Simulation summary

* the reaction ZrCpCl* → ZrCl* + (Cp)* on Si-terminated ZrSi2(021) (axes c < a < b): rev-vdW-DF2 (remark: this method missed its lab check; DFT didn't follow the whole path) forward activation barrier from the adsorbed reactant 1.75 eV
* CH3Cl* → CH3* + Cl* on the Al-terminated Al3Ta(110) surface: rev-vdW-DF2 (remark: this method missed its lab check) forward activation barrier from the adsorbed reactant 0.61 eV, apparent activation barrier, referenced to the gas-phase reactant 0.26 eV